{"compound": "gaseous AlCl(OH)2", "system": "name: chlorodihydroxoaluminium", "method": "binary-encounter-Bethe (BEB) theory on Hartree-Fock orbitals with an ωB97M-V threshold", "remark": "not checked against measurements", "peak value of the total electron ionisation cross-section Q_ion [Å²]": 8.70, "electron ionization (EI) cross-section peak energy [eV]": 82}
{"compound": "gaseous FeBr2(CO)2", "system": "name: dibromodicarbonyliron", "method": "binary-encounter-Bethe (BEB) theory on Hartree-Fock orbitals with an ωB97M-V threshold", "remark": "not checked against measurements; Hartree-Fock's electronic state may differ from DFT's", "peak value of the total electron ionisation cross-section Q_ion [Å²]": 15.4, "electron ionization (EI) cross-section peak energy [eV]": 75}
{"compound": "gaseous ZnMe(OCH2CF3)", "system": "name: methyl(2,2,2-trifluoroethoxo)zinc", "method": "binary-encounter-Bethe (BEB) theory on Hartree-Fock orbitals with an ωB97M-V threshold", "remark": "not checked against measurements", "peak value of the total electron ionisation cross-section Q_ion [Å²]": 13.1, "electron ionization (EI) cross-section peak energy [eV]": 101}
{"compound": "gaseous Mo(vinyl)F5", "system": "name: pentafluoro(vinyl)molybdenum", "method": "binary-encounter-Bethe (BEB) theory on Hartree-Fock orbitals with an ωB97M-V threshold", "remark": "not checked against measurements; Hartree-Fock's electronic state may differ from DFT's", "peak value of the total electron ionisation cross-section Q_ion [Å²]": 12.0, "electron ionization (EI) cross-section peak energy [eV]": 110}
{"compound": "gaseous IrHF", "system": "name: fluorohydridoiridium", "method": "binary-encounter-Bethe (BEB) theory on Hartree-Fock orbitals with an ωB97M-V threshold", "remark": "not checked against measurements; Hartree-Fock's electronic state may differ from DFT's; a ground state's spin is unsure", "peak value of the total electron ionisation cross-section Q_ion [Å²]": 7.52, "electron ionization (EI) cross-section peak energy [eV]": 84}
{"compound": "gaseous VF", "system": "name: vanadium monofluoride", "method": "binary-encounter-Bethe (BEB) theory on Hartree-Fock orbitals with an ωB97M-V threshold", "remark": "not checked against measurements; Hartree-Fock's electronic state may differ from DFT's", "peak value of the total electron ionisation cross-section Q_ion [Å²]": 4.83, "electron ionization (EI) cross-section peak energy [eV]": 82}
{"compound": "gaseous SnOCl2", "system": "name: dichlorooxotin", "method": "binary-encounter-Bethe (BEB) theory on Hartree-Fock orbitals with an ωB97M-V threshold", "peak value of the total electron ionisation cross-section Q_ion [Å²]": 10.6}
{"compound": "gaseous FeO(OH)", "system": "name: hydroxooxoiron", "method": "binary-encounter-Bethe (BEB) theory on Hartree-Fock orbitals with an ωB97M-V threshold", "remark": "not checked against measurements; its ionization threshold is unsure; Hartree-Fock's electronic state may differ from DFT's; a ground state's spin is unsure", "peak value of the total electron ionisation cross-section Q_ion [Å²]": 6.11, "electron ionization (EI) cross-section peak energy [eV]": 104}
{"compound": "gaseous Si(SiH3)Cl3", "system": "name: trichloro(silyl)silane", "method": "binary-encounter-Bethe (BEB) theory on Hartree-Fock orbitals with an ωB97M-V threshold", "remark": "not checked against measurements", "peak value of the total electron ionisation cross-section Q_ion [Å²]": 15.6, "electron ionization (EI) cross-section peak energy [eV]": 68}
{"compound": "gaseous Mo(NtBu)(NH2)2", "system": "name: diamido(tert-butylimido)molybdenum", "method": "binary-encounter-Bethe (BEB) theory on Hartree-Fock orbitals with an ωB97M-V threshold", "remark": "not checked against measurements; Hartree-Fock's electronic state may differ from DFT's; a ground state's spin is unsure", "peak value of the total electron ionisation cross-section Q_ion [Å²]": 23.5, "electron ionization (EI) cross-section peak energy [eV]": 74}
{"compound": "gaseous V(NMe2)4", "system": "name: tetrakis(dimethylamido)vanadium", "method": "binary-encounter-Bethe (BEB) theory on Hartree-Fock orbitals with an ωB97M-V threshold", "remark": "not checked against measurements; Hartree-Fock's electronic state may differ from DFT's", "peak value of the total electron ionisation cross-section Q_ion [Å²]": 34.5, "electron ionization (EI) cross-section peak energy [eV]": 77}
{"compound": "gaseous AuCl(C2H4)", "system": "name: chloro(ethylene)gold", "method": "binary-encounter-Bethe (BEB) theory on Hartree-Fock orbitals with an ωB97M-V threshold", "remark": "not checked against measurements; Hartree-Fock's electronic state may differ from DFT's", "peak value of the total electron ionisation cross-section Q_ion [Å²]": 14.0, "electron ionization (EI) cross-section peak energy [eV]": 74}